Q: What does HSE06 give for C on Si's site near the interface of nitrided SiO2 on the polar faces of 4H-SiC (0.7 Å into the 4H-SiC from interface 1, the Si face, (0001), of 4H-SiC against nitrided SiO2, at a site bonded to 3 C + 1 N) (remark: one site in one model; a metastable level; this method missed its lab check; includes rebonding)?
A: The vertical -1 → 0 trap level referenced to the VBM of 4H-SiC is 1.62 eV, the energy gained by relaxing the defect in charge state 0 from the geometry of charge state -1 is 1.50 eV and the ΔQ = (Σ mi ΔR_i²)^½ between charge states 0 and -1 is 7.0 amu^½ Å.